When CoZn3 (P6_3/mmc, hexagonal) is calculated with r²SCAN, the magnetic moment per atom is 0.00 Bohr magnetons per atom.
We ran r2SCAN+rVV10 on ordered ZnTe0.5Se0.5 (R3m, rhombohedral) and found that its magnetic moment per atom is 0.00 Bohr magnetons per atom.
When YBiTe3 (R3m, rhombohedral) is calculated with r2SCAN+D4, the magnetic moment per atom is 0.00 Bohr magnetons per atom.
We ran r²SCAN on YGa3 (P6_3/mmc, hexagonal) and found that its magnetic moment per atom is 0.00 Bohr magnetons per atom.
We ran r²SCAN on Pa3Al (I4/mmm, tetragonal) and found that its magnetic moment per atom is 0.00 Bohr magnetons per atom.
When BaZr(BO3)2 (R-3) is calculated with r²SCAN, the magnetic moment per atom is 0.00 Bohr magnetons per atom.
When Hf3SiO8 (P-43m, cubic) is calculated with r²SCAN, the magnetic moment per atom is 0.00 Bohr magnetons per atom.
We ran revTPSS on TbTiNi (P4/nmm, tetragonal) (remark: 4f moments left out) and found that its magnetic moment per atom is 0.00 Bohr magnetons per atom.
When CsCl-type TiTc is calculated with r²SCAN, the magnetic moment per atom is 0.00 Bohr magnetons per atom.
We ran r²SCAN on TaPd (P4/nmm, tetragonal) and found that its magnetic moment per atom is 0.00 Bohr magnetons per atom.
We ran r²SCAN on FeIr (Pm-3m, cubic) and found that its magnetic moment per atom is 0.00 Bohr magnetons per atom.
We ran r²SCAN on NaLa2(CO3)3F (P-6m2, hexagonal) and found that its magnetic moment per atom is 0.00 Bohr magnetons per atom.
When Y3InO6 (Ia-3, cubic) is calculated with r²SCAN, the magnetic moment per atom is 0.00 Bohr magnetons per atom.
We ran r²SCAN on TaON (C2/m) and found that its magnetic moment per atom is 0.00 Bohr magnetons per atom.
When Pd6Cu3Sn (P2_1/m, monoclinic) is calculated with r²SCAN, the magnetic moment per atom is 0.00 Bohr magnetons per atom.
When Co6GaSn (P4/mmm) is calculated with r²SCAN, the magnetic moment per atom is 1.20 Bohr magnetons per atom.